DFT results

formula & system & functional & remark & energy change on reactive adsorption of the gas-phase molecule (negative if exothermic) [eV] \\
\hline
clean beta-phase Si₃N₄(0001) substrate after HBr adsorption & coverage 0.67 per nm², reacted: split into Br (on Si) and H (on N), 1 Br-H bond opened & r2SCAN+rVV10 & not checked against measurements; the surface is metastable, as it has a lower form; other products may be lower & -3.55 \\
adsorbed SiF₄ on rutile TiO₂(110) after chlorination to 2.6 terminal plus 2.6 bridging Cl per nm² & coverage 0.87 per nm², reacted: split into SiF3 (on O) and F (on Ti), 1 Si-F bond opened & RPBE-D3//r2SCAN+rVV10 & not checked against measurements; depends on the slab's thickness; other products may be lower & -0.35 \\
SiH3 adsorbed on bare Mo(110) & coverage 0.89 per nm², reacted: split into SiH (on Mo) and 2 × H (on Mo), 2 Si-H bonds opened & RPBE & the same calculation in r2SCAN+rVV10 missed its lab check; other products may be lower & -3.96 \\
SiH2Cl2 adsorbed on bare β-Mo2N(001) & coverage 0.69 per nm², reacted: split into SiH (on Mo), H (on Mo) and 2 × Cl (on Mo), 1 Si-H and 2 Si-Cl bonds opened & rev-vdW-DF2 & the same calculation in r2SCAN+rVV10 missed its lab check; the surface is metastable, as it has a lower form; other products may be lower & -4.03 \\
clean RuAl(110) with adsorbed RuO₄ & coverage 1.00 per nm², reacted: split into RuO2 (on Al and Ru) and 2 × O (on Al and Ru), 2 Ru-O bonds opened & vdW-DF2 & the same calculation in r2SCAN+rVV10 missed its lab check; other products may be lower & -5.92 \\
hexafluorobutadiene adsorbed on hydroxylated monoclinic HfO2(-111), with 2.3 terminal OH, 2.3 bridging OH and 2.3 H2O per nm² & coverage 0.76 per nm², reacted: split into F (on Hf) and C4F5 (on O), 1 C-F bond opened & RPBE-D3//r2SCAN+rVV10 & not checked against measurements; other products may be lower & -2.02 \\
SF₆ on Ta-ended bare θ-TaN(0001) & coverage 1.12 per nm², reacted: split into SF (on Ta) and 5 × F (on Ta), 5 S-F bonds opened & r2SCAN+rVV10 & this method missed its lab check; the surface is metastable, as it has a lower form; other products may be lower & -17.86 \\
HBr on the hydroxylated (111) surface of cubic bixbyite Y₂O₃, 3.1 bridging OH nm⁻² & coverage 0.52 per nm², reacted: split into Br (on Y) and H (on O), 1 Br-H bond opened & RPBE-D3//r2SCAN+rVV10 & not checked against measurements; other products may be lower & -2.67 \\
OH adsorbed on amorphous Al2O3 with 7.2 OH per nm² & coverage 0.90 per nm², reacted: OH2 (with H from the surface, on Al) & rev-vdW-DF2//r2SCAN+rVV10 & not checked against measurements; one small patch, and a learned potential made the glass; the surface is metastable, as it has a lower form; other products may be lower & -1.65 \\
MeCHO adsorbed on amorphous SiO2 with 4.1 F per nm² & coverage 0.69 per nm², reacted: its O on 1 Si, 1 of its C on 1 O, inserted into a surface bond, and in the surface 1 Si-O bond opened & r2SCAN+rVV10 & not checked against measurements; one small patch, and a learned potential made the glass; the surface is metastable, as it has a lower form; other products may be lower & -1.12 \\
GeH₄ on unpassivated NiSi(010) in Pnma notation (short axis = b) & coverage 0.89 per nm², reacted: split into GeH3 (on Ni and Si) and H (on Si), 1 Ge-H bond opened & RPBE & not checked against measurements; the thin slab distorts; the surface is metastable, as it has a lower form; other products may be lower & -0.87 \\
MoF₆ adsorbed at the fluorinated (101̄0) face of wurtzite ZnO, 11.9 F per square nanometre & coverage 0.75 per nm², reacted: split into MoOF5 (with O from the surface, on Zn) and F (on Zn), 1 Mo-F bond opened & HSE06-D3//r2SCAN+rVV10 & not checked against measurements; the surface is metastable, as it has a lower form; other products may be lower & -1.79 \\
AlCl₃ on the fluorinated rutile SnO₂(110) surface carrying 4.7 terminal and 4.7 bridging F atoms per nm² & coverage 0.78 per nm², reacted: split into AlFCl2 (with F from the surface, on F) and Cl (on Sn), 1 Al-Cl bond opened & r2SCAN+rVV10 & not checked against measurements; depends on the slab's thickness; counts from the monomer, though the vapour can be largely dimers; other products may be lower & -1.91 \\
clean Si₀.₅Ge₀.₅(100)-p(2×2) with buckled dimers and adsorbed F₂ & coverage 0.82 per nm², reacted: split into 2 × F (on Si), 1 F-F bond opened & HSE06-D3//r2SCAN+rVV10 & the same calculation in r2SCAN+rVV10 missed its lab check; one random arrangement of the alloy & -8.99 \\
atomic N adsorbed on diamond(100)-(2×1), with one H on each dimer atom & coverage 0.99 per nm², reacted: NH (with H from the surface, on C) & HSE06-D3//r2SCAN+rVV10 & not checked against measurements; other products may be lower & -3.03 \\
Si₂Cl₆ adsorbed on the clean Ir(111) surface & coverage 0.98 per nm², reacted: split into SiCl2 (on Ir), SiCl3 (on Ir) and Cl (on Ir), 1 Si-Si and 2 Si-Cl bonds opened and 1 Si-Cl bond formed & rev-vdW-DF2 & the same calculation in r2SCAN+rVV10 missed its lab check; other products may be lower & -3.77 \\
Si₂H₆ adsorbed on the clean C54 TiSi₂(001) surface & coverage 0.64 per nm², reacted: split into 2 × SiH3 (on Si and Ti), 1 Si-Si bond opened & r2SCAN+rVV10 & not checked against measurements; the thin slab distorts; the surface is metastable, as it has a lower form; other products may be lower & -2.26 \\
C₂H₄ adsorbed on H-terminated Si(111), with one H on each top Si atom & coverage 0.87 per nm², reacted: C2H5 (with H from the surface, on Si) & ωB97M-V//r2SCAN+rVV10 & not checked against measurements; other products may be lower & -1.59 \\
Si₂Cl₆ on pristine cubic (bixbyite) In₂O₃(111) & coverage 0.56 per nm², reacted: split into SiOCl3 (with O from the surface, unbound), Cl (on In) and SiCl2 (on O), 1 Si-Si and 1 Si-Cl bonds opened & rev-vdW-DF2//r2SCAN+rVV10 & not checked against measurements; electrons probably enter the slab's conduction band, so it's sensitive to the cell and method; other products may be lower & -4.87 \\
O₃ adsorbed on the clean W(110) surface & coverage 0.88 per nm², reacted: split into 3 × O (on W), 2 O-O bonds opened & rev-vdW-DF2 & the same calculation in r2SCAN+rVV10 missed its lab check & -14.26 \\
clean AlN(101̄0) with adsorbed H₂S & coverage 1.08 per nm², reacted: split into SH (on Al) and H (on N), 1 S-H bond opened & rev-vdW-DF2//r2SCAN+rVV10 & not checked against measurements & -2.70 \\
SF6 adsorbed on bare TiN(111), ending in Ti & coverage 1.08 per nm², reacted: split into SF (on Ti) and 5 × F (on Ti), 5 S-F bonds opened & vdW-DF2 & the same calculation in r2SCAN+rVV10 missed its lab check; other products may be lower & -21.73 \\
SiHCl₃/hydroxylated m-ZrO₂(1̄11), bridging OH density 4.5 nm⁻² & coverage 0.75 per nm², reacted: split into SiHCl2 (on O and Zr) and Cl (on Zr), 1 Si-Cl bond opened & rev-vdW-DF2//r2SCAN+rVV10 & not checked against measurements; other products may be lower & -1.90 \\
AlMe2Cl adsorbed on bare Ge(100), with buckled dimers (p(2×2)) & coverage 0.78 per nm², reacted: split into AlCH3Cl (on Ge) and CH3 (on Ge), 1 Al-C bond opened & ωB97M-V//r2SCAN+rVV10 & the same calculation in r2SCAN+rVV10 missed its lab check; counts from the monomer, though the vapour can be largely dimers; other products may be lower & -1.90 \\